Simulation summary

NpHfN2Te (P2_1/m, monoclinic) by r²SCAN => E above hull 30 meV/atom, cohesive energy of the solid 6.16 eV/atom, D_calc 9.71 g/cm^3, formation enthalpy with spin-orbit coupling -1.643 eV/atom